{"compound": "methylated amorphous SiO2 (a model of SiOCH), with 2.8 Si-CH3 and 1.4 OH per nm²", "system": "inhibitor layer of dichlorodimethylsilane (bound by SiMe2Cl2 + H* → SiC2H6Cl* + HCl), 1.45 nm² cell", "method": "ωB97M-V//r²SCAN+rVV10", "remark": "r2SCAN+rVV10 missed its lab check on layers' densities and losses; another form might fill its gaps; one patch of a glass that a learned potential made; the slab may have a lower form; this layer may not form", "θ_sat, until sites run out or further molecules gain over 0.5 eV less than the first [molecules per nm²]": 0.7}
{"compound": "hydroxylated monoclinic ZrO2(-111), with 4.5 bridging OH per nm²", "system": "inhibitor layer of acetic acid (bound by AcOH + OH* → C2H3O2* + H2O), 1.33 nm² cell", "method": "rev-vdW-DF2//r²SCAN+rVV10", "remark": "r2SCAN+rVV10 missed its lab check on layers' densities and losses", "θ_sat, until sites run out or further molecules gain over 1.0 eV less than the first [molecules per nm²]": 4.5}
{"compound": "amorphous HfO2 film surface with an areal OH density of 6.7/nm²", "system": "inhibitor layer of butyltrihydroxysilane (bound by Si(nBu)(OH)3 + OH* → SiC4H11O3* + H2O), 1.19 nm² of surface per supercell", "method": "HSE06-D3(BJ)//r²SCAN+rVV10", "remark": "r2SCAN+rVV10 missed its lab check on layers' densities and losses; one patch of a glass that a learned potential made; sensitive to the site; some protons have moved", "θ_sat, until sites run out or further molecules gain over 1.3 eV less than the first [molecules per nm²]": 4.2}
{"compound": "clean (0001) facet of Ru", "system": "inhibitor layer of (dimethylamino)dimethyl(3,3,3-trifluoropropyl)silane (bound by SiMe2(C2H4CF3)(NMe2) → SiC7H15NF3* + ½ H2), 1.57 nm² of surface per supercell", "method": "optB88-vdW//r²SCAN+rVV10", "remark": "r2SCAN+rVV10 missed its lab check on layers' densities and losses", "θ_sat, until sites run out or further molecules gain over 1.3 eV less than the first [molecules per nm²]": 2.5}
{"compound": "amorphous Ta2O5 film surface with an areal OH density of 4.7/nm²", "system": "inhibitor layer of aniline (bound by aniline + OH* → C6H6N* + H2O), 1.27 nm² of surface per supercell", "method": "HSE06-D3(BJ)//r²SCAN+rVV10", "remark": "r2SCAN+rVV10 missed its lab check on layers' densities and losses; one patch of a glass that a learned potential made; the full layer is unfavourable at 200 °C and 100 Pa; the slab has a lower form", "θ_sat, until sites run out or further molecules gain over 0.5 eV less than the first [molecules per nm²]": 3.9}
{"compound": "clean TiN(100)", "system": "inhibitor layer of trimethoxy(phenyl)silane (bound by SiPh(OMe)3 → SiC8H11O2* + CH3O*), 1.78 nm² of surface per supercell", "method": "rev-vdW-DF2//r²SCAN+rVV10", "remark": "r2SCAN+rVV10 missed its lab check on layers' densities and losses; the full layer's count is a toss-up", "θ_sat, until sites run out or further molecules gain over 0.5 eV less than the first [molecules per nm²]": 1.7}
{"compound": "bare Mo(110)", "system": "inhibitor layer of methoxytrimethylsilane (bound by SiMe3(OMe) → SiC4H11O* + ½ H2), 1.54 nm² cell", "method": "RPBE//r²SCAN+rVV10", "remark": "r2SCAN+rVV10 missed its lab check on layers' densities and losses", "θ_sat, until sites run out or further molecules gain over 0.9 eV less than the first [molecules per nm²]": 2.6}
{"compound": "wurtzite-phase ZnO(0001) hydroxylated to a coverage of 5.6 bridge-bonded OH per nm²", "system": "inhibitor layer of (dimethylamino)trimethylsilane (bound by SiMe3(NMe2) + H* → SiC3H9* + C2H7N), 1.44 nm² of surface per supercell", "method": "r²SCAN+rVV10", "remark": "this method missed its lab check on layers' densities and losses; this layer may not form", "θ_sat, until sites run out or further molecules gain over 0.5 eV less than the first [molecules per nm²]": 2.8}
{"compound": "clean (110) facet of W", "system": "inhibitor layer of pyrrole (bound by pyrrole → C4H4N* + ½ H2), 1.48 nm² of surface per supercell", "method": "optB88-vdW//r²SCAN+rVV10", "remark": "r2SCAN+rVV10 missed its lab check on layers' densities and losses; the full layer is unfavourable at 200 °C and 100 Pa", "θ_sat, until sites run out or further molecules gain over 2.0 eV less than the first [molecules per nm²]": 4.7}
{"compound": "amorphous Al2O3 film surface with an areal OH density of 7.2/nm²", "system": "inhibitor layer of (diethylamino)trimethylsilane (bound by SiMe3(NEt2) + H* → SiC3H9* + C4H11N), 1.11 nm² of surface per supercell", "method": "r²SCAN+rVV10", "remark": "this method missed its lab check on layers' densities and losses; one patch of a glass that a learned potential made; the slab has a lower form; this layer may not form", "θ_sat, until sites run out or further molecules gain over 0.5 eV less than the first [molecules per nm²]": 2.7}
{"compound": "bare Cu(111)", "system": "inhibitor layer of methanesulfonic acid (bound by MeSO3H → CH3SO3* + ½ H2), 1.48 nm² cell", "method": "RPBE//r²SCAN+rVV10", "remark": "r2SCAN+rVV10 missed its lab check on layers' densities and losses", "θ_sat, until sites run out or further molecules gain over 0.8 eV less than the first [molecules per nm²]": 4.0}
{"compound": "non-crystalline Si3N4 with 4.3 surface NH2 and 4.3 surface NH per square nanometer", "system": "inhibitor layer of CF3COOH (bound by CF3COOH + NH2* → C2O2F3* + NH3), 1.16 nm² of surface per supercell", "method": "ωB97M-V//r²SCAN+rVV10", "remark": "r2SCAN+rVV10 missed its lab check on layers' densities and losses; one patch of a glass that a learned potential made; the slab has a lower form", "θ_sat, until sites run out or further molecules gain over 0.7 eV less than the first [molecules per nm²]": 3.4}
{"compound": "model Ru native oxide: disordered RuO2 overlayer on Ru(0001), 3.8 OH per nm²", "system": "inhibitor layer of butanethiol (bound by BuSH + OH* → C4H9S* + H2O), 1.57 nm² of surface per supercell", "method": "RPBE//r²SCAN+rVV10", "remark": "r2SCAN+rVV10 missed its lab check on layers' densities and losses; its electronic state is in doubt; one patch of a glass that a learned potential made; sensitive to the site", "θ_sat, until sites run out or further molecules gain over 1.0 eV less than the first [molecules per nm²]": 3.8}
{"compound": "amorphous WO3 with 4.1 OH per nm² (a model of tungsten's native oxide)", "system": "inhibitor layer of bis(dimethylamino)dimethylsilane (bound by SiMe2(NMe2)2 + 2 H* → SiC4H13N* + C2H7N), 1.46 nm² cell", "method": "rev-vdW-DF2//r²SCAN+rVV10", "remark": "r2SCAN+rVV10 missed its lab check on layers' densities and losses; one patch of a glass that a learned potential made; the first product reacted further", "θ_sat, until sites run out or further molecules gain over 1.1 eV less than the first [molecules per nm²]": 1.4}
{"compound": "clean (0001) facet of Co", "system": "inhibitor layer of aniline (bound by aniline → C6H6N* + ½ H2), 1.47 nm² of surface per supercell", "method": "optB88-vdW//r²SCAN+rVV10", "remark": "r2SCAN+rVV10 missed its lab check on layers' densities and losses", "θ_sat, until sites run out or further molecules gain over 1.2 eV less than the first [molecules per nm²]": 2.7}
{"compound": "(0001) surface of wurtzite CoO bearing 5.7 bridging OH groups per square nanometre, representing cobalt native oxide", "system": "inhibitor layer of 3-hexyne (bound by hexyne + H* → C6H11*), 1.40 nm² of surface per supercell", "method": "r²SCAN+rVV10", "remark": "this method missed its lab check on layers' densities and losses; this layer may not form", "θ_sat, until sites run out or further molecules gain over 0.5 eV less than the first [molecules per nm²]": 2.8}